Simulation summary

A freestanding 1.13-nm-thick (110)-oriented thin film of CoSi2 (space group Fm-3m) (thickness: 6 atomic layers, adsorbate: Cl (ordered, top side only), coverage: 5 atoms/nm²) was studied in RPBE on rescaled r2SCAN geometries (remark: not checked against measurements), where its E_ads per Cl atom (vs. ½ Cl2, negative = exothermic, ZPE excluded) equals -1.54 eV.